A Ca_{Si} center in 4H-silicon carbide (4H polytype, charge +1, spin 3/2, on the quasi-cubic site of Si, about Cs symmetry, nucleus: Si with 4 C at 1.83 to 1.89 Å, 3.85 Å from the atom with the most spin, mean of 4 alike) was studied in r2SCAN on HSE06 geometries (remark: a state with opposed spins is lower; the ground state is unsure; the isotropic part lacks core polarization), where its isotropic ²⁹Si hyperfine coupling a equals 6.96 MHz and its axial ²⁹Si hyperfine coupling b (A∥ = a + 2b) equals -0.21 MHz.